Simulation summary

r²SCAN+D3(BJ) run on AlGa3As2P2 (space group Cmm2) finished: energy of mixing from AlGa3P4 and AlGa3As4 in the P-43m structure = 6.823 meV/atom